Computed values

Task: estimate the transition-state theory on PBEsol with r2SCAN+rVV10's prefactor result for one Ag adatom on the Cu(110) surface biaxially compressed by 1.5% (remark: not checked against measurements).
Answer: hopping rate per path in the easiest direction at 25 °C 1.3e+07 s⁻¹, hopping rate per path in the easiest direction at 100 °C 1.4e+08 s⁻¹, hopping rate per path in the easiest direction at 250 °C 2.1e+09 s⁻¹ and hopping rate per path in the easiest direction at 400 °C 9.3e+09 s⁻¹

Task: estimate the transition-state theory on PBEsol with r2SCAN+rVV10's prefactor result for a Hf adatom on W(110) (remark: the same calculation in r2SCAN+rVV10 missed its lab check on barriers).
Answer: hopping rate per path in the easiest direction at 25 °C 1500 s⁻¹, hopping rate per path in the easiest direction at 100 °C 93000 s⁻¹, hopping rate per path in the easiest direction at 250 °C 1e+07 s⁻¹ and hopping rate per path in the easiest direction at 400 °C 1.4e+08 s⁻¹

Q: What does transition-state theory on RPBE with r2SCAN+rVV10's prefactor give for a Fe adatom on Ag(100) (remark: the same calculation in r2SCAN+rVV10 missed its lab check on barriers)?
A: The hopping rate per path in the easiest direction at 25 °C is 670 s⁻¹, the hopping rate per path in the easiest direction at 100 °C is 62000 s⁻¹, the hopping rate per path in the easiest direction at 250 °C is 1.1e+07 s⁻¹ and the hopping rate per path in the easiest direction at 400 °C is 1.9e+08 s⁻¹.

Task: estimate the transition-state theory on RPBE result for a single Cu adatom on Ru(0001) with a quarter monolayer of N (remark: not checked against measurements; the added element's arrangement is assumed; the prefactor is assumed, and may be tenfold off).
Answer: hopping rate per path in the easiest direction at 25 °C 1.2e+09 s⁻¹, hopping rate per path in the easiest direction at 100 °C 8.3e+09 s⁻¹, hopping rate per path in the easiest direction at 250 °C 8.3e+10 s⁻¹ and hopping rate per path in the easiest direction at 400 °C 3.2e+11 s⁻¹